Calculated properties

| Compound | Space group | Case | Theory | Result |
|---|---|---|---|---|
| Nb$_{5}$CN$_{4}$ | R$\bar{3}$m, #166 | pressurized to 20 GPa | DFT-PBEsol | D(E) averaged from about 0.2 eV below to about 0.2 eV above E$_{F}$ 0.408 states/eV per atom |
| MoSeTe | - | 2D form, uniaxial strain of -0.75% in the sheet plane, transverse to the shortest primitive vector | DFT-PBE | softest optical mode frequency at q = 0 (negative if unstable) 133.1 cm⁻¹ |
| Hf4Zr3N7 | R-3m | -1% uniaxial strain along [0001] | DFT-PBEsol | average volume per atom 11.5 Å^3/atom |
| ZrSiSe | P4/nmm | on the lattice of ZrSiS | DFT-PBE | mean nearest-neighbor separation 2.640 Å; ⟨d$_{NN}$⟩ (Se site, 5-fold coordination) 2.746 Å |